Calculated properties

molybdenum sulfide (MoS2), Mo knock-on, 2H polytype, bonded to 6 S, 150-atom cell at 0 K, at r2SCAN+rVV10's lattice, kicked along [-1 0.52 0.48 0.11], 36° from pointing at a bonded neighbour, on a line that passes 0.9 Å from the Mo atom 3.0 Å ahead, one trajectory after a recoil of 32.6 eV
functional: PBEsol on r2SCAN geometries
remark: not checked against measurements; run without spin, though a magnetic state lies lower
stored defect energy after relaxation: 8.39 eV

a-GaZnO (Ga:Zn = 5:1), O atom (of a hydroxyl; neighbours Ga at 2.06 Å (which has 6 O), Zn at 2.07 Å (4 O), Ga at 2.25 Å (5 O); H at 0.971 Å; 0.97 Å from the defect) at interstitial H (charge +1; as a hydroxyl; nearest metals Ga at 2.3 Å, Zn at 2.3 Å, Ga at 2.6 Å, Ga at 2.7 Å and Ga at 2.8 Å), 1 eV broadening, energy scale calibrated to ZnO's measured peak
functional: r2SCAN with a full core hole
remark: not checked against measurements; a learned potential made the glass; includes a lasting rearrangement of the glass
O K-edge XANES peak height (absolute cross section, peak 1 of 2): 1.42 Mb
absolute height of the 2nd of 2 peaks in the oxygen K-edge absorption spectrum: 0.96 Mb

pre-reaction complex of the gas-phase oxidative addition RuCl2(CO)2 + SiH2Cl2 → Ru(SiH2Cl)Cl3(CO)2, singlet
functional: r2SCAN-D4//ωB97X-D3(BJ)
remark: not checked against measurements
enthalpy minus the summed enthalpies of the isolated reactants, all at 298 K: -51.4 kJ/mol

amorphous In-Ga-Zn oxide (In:Ga:Zn = 2:3:1), O atom (bonded to 1 In and 2 Ga at 1.85 to 2.21 Å), defect-free, quenched sample 8
functional: HSE06 on r2SCAN geometries
remark: such values missed their lab check; a learned potential made the glass
nuclear quadrupole coupling constant C_Q of ¹⁷O: 4.13 MHz

bare Ta(110) surface, ordered monolayer of the phosphonic acid C12H24F3O3P (R-PO(OH)2 → RPO3H* + ½ H2, R = 12,12,12-trifluorododecyl), 3.26 molecules per nm², 1 per cell
functional: optB88-vdW on rev-vdW-DF2 geometries
remark: not checked against measurements; noisy by about 0.05 eV
bare-substrate work function: 4.98 eV

first transition state in the aqueous cleavage of the Si-N bond of Si(NH2)2-NH in the ring Si(NH2)2NH(SiH2NH)3 (a cluster model of silicon nitride) by acid hydrolysis with H3O⁺, 3 further explicit waters, etchant at 1 mol/L, associative path; at this point: Si-O forms
functional: ωB97M-V/SMD//B3LYP-D4
Si-N WBO (bond to leaving group): 0.80
IAO atomic charge at the Si centre: 1.73 e
leaving-nitrogen IAO charge: -1.18 e
Wiberg bond order (WBO) of the forming silicon–oxygen bond: 0.21

splitting of surface-bound SiCl2OC(CH3)(CHC(CH3)(O)) into acac* and SiCl2* on the Co/Si-terminated (110) facet of CoSi2, acac: acetylacetonate
functional: harmonic transition-state theory on r2SCAN+rVV10//rev-vdW-DF2
remark: the same calculation in rev-vdW-DF2 missed its lab check on barriers
log10(k_f/s⁻¹) at 200 °C: 7.0
log10(k_f/s⁻¹) at 300 °C: 8.1
log10(k_f/s⁻¹) at 400 °C: 8.8
log10 of the backward rate constant in site⁻¹ s⁻¹ at 300 °C and unit coverages: 9.9

[FeCl2(OH)(H2O)2]− in water, trigonal bipyramidal, quintet
functional: ωB97M-V/SMD//B3LYP-D4 with no outer waters
E_HOMO: -7.973 eV
E(LUMO) (may correspond to a diffuse state): 0.654 eV
solvation energy ΔE_solv in implicit solvent: -277.1 kJ/mol
dipole moment about the center of mass: 2.93 D